Calculated properties

## Zr2RuIrB4 in Pmn21
r²SCAN results
formation enthalpy: -0.80 eV atom⁻¹

## LaScSb in I4/mmm, non-spin-polarized
r²SCAN+rVV10 results
formation enthalpy: -1.02 eV atom⁻¹

## NdRu2O5 in Cmcm
r²SCAN results
formation enthalpy: -1.79 eV atom⁻¹

## Tb2FeNiSi2 in Pmn21
r²SCAN results
formation enthalpy: -0.68 eV atom⁻¹

## Mg3Mo in Cmcm
r²SCAN results
formation enthalpy: 0.37 eV atom⁻¹

## Y2ZnRuO6 in P212121
r²SCAN results
formation enthalpy: -2.61 eV atom⁻¹

## CuW2O6 in P4mm
r²SCAN results
formation enthalpy: -2.00 eV atom⁻¹

## Sr2Lu2O5 in R-3m, non-spin-polarized
r²SCAN results
formation enthalpy: -3.42 eV atom⁻¹

## LuOsPd in P1
r²SCAN results
formation enthalpy: -0.58 eV atom⁻¹

## Li2Mn2(SO4)3 in Pbcn
r²SCAN+U results
formation enthalpy: -1.95 eV atom⁻¹

## SnO (tin monoxide) in P21/c
r²SCAN+rVV10 results
formation enthalpy: -1.40 eV atom⁻¹
measured: SnO (romarchite, P4/nmm): formation enthalpy -285.8 kJ/mol

## Ni2MoS5 in P3m1
r²SCAN+rVV10 results
formation enthalpy: -0.62 eV atom⁻¹